Calculated properties

Task: estimate the r2SCAN result for the point defect As<sub>i</sub> in Ga<sub>3</sub>AlP<sub>4</sub> (space group No. 215) (ordered phase of the alloy) (remark: the guest may have taken a host atom's site).
Answer: shortest As–P separation, defect charge +1 2.33 Å